C on Ge's site next to N on Ge's site in diamond-cubic Ge in Fd-3m (at the measured lattice, charge -2, spin 1/2, about C1 symmetry, nucleus: Ge with 3 Ge at 2.49 to 2.53 Å, with the most spin) was studied in DFT-HSE06 (remark: probably depends on the cell's size; the isotropic part lacks core polarization), where its principal ⁷³Ge hyperfine value (smallest in size) equals -198 MHz, its principal ⁷³Ge hyperfine value (middle in size) equals -199 MHz and its principal ⁷³Ge hyperfine value (largest in size) equals -223 MHz.
Within DFT-HSE06, substitutional Co on the Si site in zinc-blende Si$_{0.5}$Ge$_{0.5}$ in F$\bar{4}$3m, cubic (an ordered alloy, charge -1, spin 1, about Cs symmetry, nucleus: Ge with 3 Si at 2.39 to 2.41 Å and 1 Co at 2.41 Å, 2.41 Å from the atom with the most spin) (remark: rough, as it's sensitive to the k-mesh; the isotropic part lacks core polarization) is found to have a principal ⁷³Ge hyperfine value (smallest in size) of 14.6 MHz, a principal ⁷³Ge hyperfine value (middle in size) of 14.9 MHz and a principal ⁷³Ge hyperfine value (largest in size) of 33.1 MHz.